We ran PBEsol on r²SCAN geometries on one impact of a neutral 50 eV Ar atom on hydroxylated monoclinic HfO2(-111), with 2.3 terminal OH, 2.3 bridging OH and 2.3 H2O per nm² (incident at 0° to the surface normal, trajectory 1.16 Å from H (height 0.2 Å above the top) and 1.18 Å from O (depth 0.3 Å below the top), 0 K slab, snapshot at peak projectile force) (remark: not checked against measurements; one trajectory, not a mean) and found that its PE vs. resting slab + distant projectile is 26.48 eV.
We ran r²SCAN+rVV10 on r²SCAN geometries on one impact of a neutral 50 eV Ar atom on reconstructed clean β-Si$_{3}$N$_{4}$(0001) (off-normal angle 30°, line of incidence missing N at 1.7 Å below the top by 0.99 Å and Si at 1.9 Å below the top by 1.98 Å, substrate at 0 K, at the time of maximum projectile force) (remark: not checked against measurements; one trajectory, not a mean) and found that its PE vs. resting slab + distant projectile is 21.44 eV.
When one impact of a neutral 25 eV Ar atom on bare amorphous Al2O3 (incident along the normal, aimed at a point 0.1 Å from the middle of the widest gap between the top atoms, on a line that passes 0.60 Å from O 1.6 Å below the top and 1.78 Å from Al 1.7 Å below the top, slab at 0 K, at the moment of the greatest force on the projectile) is calculated with RPBE on r²SCAN geometries (remark: not checked against measurements; one trajectory, not a mean; a learned potential made the glass), the PE vs. resting slab + distant projectile is 8.97 eV.
We ran r²SCAN+rVV10 on r²SCAN geometries on one impact of a neutral 5 eV F atom on Si(100)-(2×1) surface with all dimers doubly occupied by Br (one per dimer atom) (normal incidence, impact parameter 0.93 Å to Br (2.1 Å above the top) and 0.70 Å to Si (at the top), slab at 0 K, at the instant of peak force on the projectile) (remark: not checked against measurements; one trajectory, not a mean) and found that its PE vs. resting slab + distant projectile is 2.32 eV.
We ran DFT-r2SCAN on one impact of a neutral 8 eV He atom on adsorbate-free W(100) (at normal incidence, lateral offsets 1.87 Å from W at the top and 0.60 Å from W 1.5 Å down from the top, surface at 0 K, at F$_{max}$ on the projectile) (remark: not checked against measurements; one trajectory, not a mean) and found that its PE vs. resting slab + distant projectile is 6.69 eV.